We ran r2SCAN meta-GGA on Co4Mn3CrS8 (space group P-4) and found that its E_form is -0.75 eV atom⁻¹.

When Y7SnN7 (space group P4/mmm) is calculated with r2SCAN meta-GGA, the E_form is -1.75 eV atom⁻¹.